First-principles data

rVV10 gives a neutral Hg-on-Te antisite (site 6 of 6) in CdHg5Te6 (space group P1) (24-atom cell) a theoretical largest gap near E_F of 0.281 eV and a theoretical energy separation between the highest filled and lowest empty states of 0.281 eV.
N12-SX predicts that a P dopant on an O site (site 3 of 6) in Bi2 O12 S3 (space group C2/c, #15) (on 1 of 24 sublattice sites) has a theoretical largest gap near E_F of 2.519 eV, a theoretical energy separation between the highest filled and lowest empty states of 2.519 eV, a net μ_spin per cell of 1 Bohr magnetons and a maximum site-projected spin moment of 0.415 Bohr magnetons.